Computed values

## Hf₄O (hafnium oxide) (space group Cmce)
r2SCAN results
calculated density: 13.29 g/cm³
signed distance to the hull of all other phases (positive above): 8 meV atom⁻¹
cohesion energy: 6.83 eV atom⁻¹
total density of states (TDOS) at EF: 0.43 per eV per atom

## AgCu2AsTe4 (space group I-42m)
r2SCAN+rVV10 results
calculated density: 6.18 g/cm³
signed distance to the hull of all other phases (positive above): 30 meV atom⁻¹
cohesion energy: 3.09 eV atom⁻¹
total density of states (TDOS) at EF: 0.15 per eV per atom